Computed values

Within DFT (r2SCAN), an interfacial Ge dangling bond (Si₂Ge back-bonds) at SiO2 on unstrained Si0.5Ge0.5(001) (1.4 Å into the Si0.5Ge0.5 from interface 1, total charge 0, reaction: Ge-F + H2O → Ge-OH + HF) (remark: one path at one site in one model; not checked against measurements) is found to have a ΔE_IS relative to a lone neutral passivated DB and H2O gas of -0.23 eV, a transition-state energy E_TS referenced to the isolated neutral passivated dangling bond and H2O(g) of 0.77 eV and an E_FS relative to isolated neutral passivated site + H2O(g) of -0.03 eV.

Within r2SCAN+rVV10, a Si dangling bond (backed by one Ge, one O and one Si) near the interface of HfO2/SiO2 on Si0.5Ge0.5(001) strained to Si (0.4 Å into the Si0.5Ge0.5 from interface 4, the lower (001) face of Si0.5Ge0.5 against SiO2, total charge 0, reaction: Si-H + H2O → Si-OH + H2) (remark: one path at one site in one model; not checked against measurements) is found to have a ΔE_IS relative to a lone neutral passivated DB and H2O gas of -1.58 eV and a transition-state energy E_TS referenced to the isolated neutral passivated dangling bond and H2O(g) of 0.83 eV.